Simulation summary

PBEsol run on SrMo₆Se₈ in No. 148, P_Se center (3-fold site), 1-in-16 replacement finished: substitution energy E_sub = 1.07 eV